Simulation summary

r2SCAN meta-GGA predicts that Mn5Ru [C2/m] has an enthalpy of formation of -0.1 eV per atom.